Calculated properties

When monoclinic AgGeVO5 (C2/c, No. 15) is calculated with PBE+U, the lattice constant a is 6.677 Å, the b lattice parameter is 9.019 Å, the lattice constant c is 7.177 Å and the cell angle beta (conventional cell) is 114.5 deg.
When tetragonal ordered Zr0.5Hf0.5N (P4/mmm, No. 123) is calculated with DFT-LDA, the formation energy from the elements is -2.20 eV atom⁻¹.
We ran PET-MAD-S 1.6 (machine-learned potential) on monoclinic tin silicide (SnSi5) (C2/m, No. 12) ((100)-plane biaxial strain: -1.5%) and found that its strain energy E_s is 5.238 meV per atom and its half-trace of the in-plane stress tensor (compression negative) is -2.487 GPa.
When orthorhombic AgGaSeTe (Fmmm, No. 69) is calculated with DFT (PBE), the N(E) within ~0.2 eV of E_F is 0.051 states/eV per atom.